formula & case & method & remark & result \\
\hline
(Nb, N) co-substituted perovskite SrHfO3 (1 Nb on Hf sites and 1 N on O sites per 8 formula units) & most stable configuration found, fully relaxed, P1 symmetry, pseudocubic a ≤ b ≤ c & r2SCAN+rVV10 & not checked against measurements; includes local shifts around the defects & mean polar off-centring of hafnium along the a axis 0.003 Å; mean polar displacement Δ_Hf along b 0.001 Å; average Hf polar off-centering along c 0.015 Å \\
perovskite-type SrHfO3 with 2 Y on the Hf sublattice and 1 vacancy on the O sublattice per 8 formula units & lowest-energy ordering sampled, stress-free Pm structure, pseudocubic axes labeled so that a ≤ b ≤ c & r2SCAN+rVV10 & not checked against measurements; includes local shifts around the defects & mean polar off-centring of hafnium along the a axis 0.000 Å; mean polar displacement Δ_Hf along b 0.024 Å; average Hf polar off-centering along c 0.030 Å; polarization estimated from nominal ionic charges 3.4 μC/cm² \\
perovskite SrHfO3 with 2 interstitial H and 1 Sr vacancy in 8 formula units & lowest arrangement found, stress-free, space group Pm, pseudocubic axes a ≤ b ≤ c & PBEsol & not checked against measurements; includes local shifts around the defects & mean polar off-centring of hafnium along the a axis 0.050 Å; mean polar displacement Δ_Hf along b 0.000 Å; average Hf polar off-centering along c 0.011 Å; polarization estimated from nominal ionic charges 6.7 μC/cm² \\
Ba-substituted perovskite SrHfO3 (4 Ba on Sr sites per 8 formula units) & a single unstressed quasirandom supercell of Pmm2 symmetry, pseudocubic cell edges a ≤ b ≤ c & r2SCAN+rVV10 & not checked against measurements; includes local shifts around the defects & mean polar off-centring of hafnium along the a axis 0.000 Å; mean polar displacement Δ_Hf along b 0.000 Å; average Hf polar off-centering along c 0.002 Å; polarization estimated from nominal ionic charges 0.5 μC/cm² \\
layered Ruddlesden-Popper perovskite Ca3Hf2O7 & (001) film at -2% biaxial strain, space group Cmc21, the ideal Ruddlesden-Popper cell's axes a ≤ b & r2SCAN+rVV10 & not checked against measurements & mean polar off-centring of hafnium along the a axis 0.026 Å; mean polar displacement Δ_Hf along b 0.026 Å; average Hf polar off-centering along c 0.000 Å; polarization estimated from nominal ionic charges 10.9 μC/cm² \\
perovskite-type SrHfO3 with 2 Al on the Hf sublattice and 1 vacancy on the O sublattice per 8 formula units & lowest arrangement found, stress-free, space group Amm2, pseudocubic axes a ≤ b ≤ c & LDA & not checked against measurements; includes local shifts around the defects & mean polar off-centring of hafnium along the a axis 0.005 Å; mean polar displacement Δ_Hf along b 0.005 Å; average Hf polar off-centering along c 0.000 Å; polarization estimated from nominal ionic charges 0.6 μC/cm² \\
perovskite-type SrHfO3 with 1 Mg on the Hf sublattice and 1 vacancy on the O sublattice per 8 formula units & most stable configuration found, fully relaxed, P1 symmetry, pseudocubic a ≤ b ≤ c & PBEsol & not checked against measurements; includes local shifts around the defects & mean polar off-centring of hafnium along the a axis 0.013 Å; mean polar displacement Δ_Hf along b 0.037 Å; average Hf polar off-centering along c 0.007 Å; polarization estimated from nominal ionic charges 4.5 μC/cm² \\
perovskite CdHfO3 & stress-free, space group R3c, pseudocubic axes a ≤ b ≤ c & r2SCAN+rVV10 & not checked against measurements & mean polar off-centring of hafnium along the a axis 0.081 Å; mean polar displacement Δ_Hf along b 0.081 Å; average Hf polar off-centering along c 0.081 Å; polarization estimated from nominal ionic charges 37.8 μC/cm² \\
perovskite SrHfO3 with 2 Y for Sr and 1 Sr vacancy in 8 formula units & lowest arrangement found, stress-free, space group Pm, pseudocubic axes a ≤ b ≤ c & r2SCAN+rVV10 & not checked against measurements; includes local shifts around the defects & mean polar off-centring of hafnium along the a axis 0.032 Å; mean polar displacement Δ_Hf along b 0.000 Å; average Hf polar off-centering along c 0.035 Å; polarization estimated from nominal ionic charges 11.9 μC/cm² \\
SrHfO3 perovskite containing 1 strontium vacancy and 1 oxygen vacancy per 8 formula units & lowest-energy ordering sampled, stress-free Pm structure, pseudocubic axes labeled so that a ≤ b ≤ c & LDA & not checked against measurements; includes local shifts around the defects & mean polar off-centring of hafnium along the a axis 0.015 Å; mean polar displacement Δ_Hf along b 0.031 Å; average Hf polar off-centering along c 0.000 Å; polarization estimated from nominal ionic charges 5.9 μC/cm² \\
layered Ruddlesden-Popper perovskite Sr3Hf2O7 & (001) film at 0% biaxial strain, space group Cmc21, the ideal Ruddlesden-Popper cell's axes a ≤ b & LDA & not checked against measurements & mean polar off-centring of hafnium along the a axis 0.015 Å; mean polar displacement Δ_Hf along b 0.015 Å; average Hf polar off-centering along c 0.000 Å; polarization estimated from nominal ionic charges 5.7 μC/cm² \\